Calculated properties

Calculations on the Nb_{Zr} defect (site 3 of 3) in N8Ti3Zr5 in No. 123 (10% Nb doping) with DFT-LDA yield a density of states within about 0.4 eV of the Fermi energy of 0.401 states/eV per atom. With r2SCAN+D3(BJ)-ATM, we obtain for Al2AsIn3Sb4 (100) in No. 119 (8.9 Å thick film) an E_surf of 0.59 J/m². With HSE06 hybrid DFT, we obtain for a (100)-oriented film of Al4CuRu (~12 Å thick) (remark: doubtful) a density of states within about 0.2 eV of the Fermi energy of 0.310 states/eV per atom. Calculations on the (010) surface of Ag2SiSeTe2 in Cmc21 (3.7 Å film) with MACE-MPA-0 (machine-learned potential) yield an E_surf of 0.14 J/m². With HSE06 hybrid DFT, we obtain for NaTlS2 in C2/m a mean atomic volume of 22.1 A^3/atom. With DFT (PBEsol), we obtain for the V_{In}⁰ defect in In2Mg6Zn in No. 189 (supercell of 27 atoms) a density of states within about 0.4 eV of the Fermi energy of 0.388 states/eV per atom. Calculations on the N_{i}⁰ defect in Ag3Sn in No. 194 (Sn-rich limit, 24-atom supercell) with PET-MAD-S 1.6 (machine-learned potential) yield a formation energy E_f of 2.41 eV. Calculations on the W_{Mo} defect (next to 12 Al) in Al8Mo2Ti in No. 8 (1 of 10 replaced) with DFT (PBEsol) yield a density of states within about 0.4 eV of the Fermi energy of 0.449 states/eV per atom.